Simulation summary

According to r²SCAN, GaMg2Lu3Ge2O12 (I4_1/a) has a net magnetic moment μ of 0.00 μB/atom.
At the r²SCAN level, Bi11Ba13O36 (P-1) shows an elongation of the crystal's equilibrium form of 1.06, a flatness of the Wulff polyhedron of 1.11, a Wulff area fraction of the main facet family of 17 %, a Wulff-shape surface energy Σγ_hkl A_hkl/ΣA_hkl of 0.67 J/m2, a formation energy E_f of 5 nm NPs of -1.943 eV/atom and a Wulff shape sphericity Ψ of 0.94.
At the r2SCAN+rVV10 level, Sr2CO4 (Pnma) shows a net magnetic moment μ of 0.00 μB/atom.
At the r²SCAN level, PbPd2Mg (Fm-3m) shows a shear elastic modulus of 25 GPa and an E of 70 GPa.
According to PBEsol, stannite CdAg2GeSe4 (I-42m) has a bulk modulus K of 55 GPa.
According to r²SCAN, Hf5Si3 (Pnma) has a V/N of 18.7 Å³ per atom.
At the r2SCAN+rVV10 level, a (100)-oriented surface of zirconium nitride fluoride (P2_1/c) shows a specific surface energy of 1.00 J/m2.
According to HSE06, Ag3Na3As2 (R-3m) has a net magnetic moment μ of 0.00 μB/atom.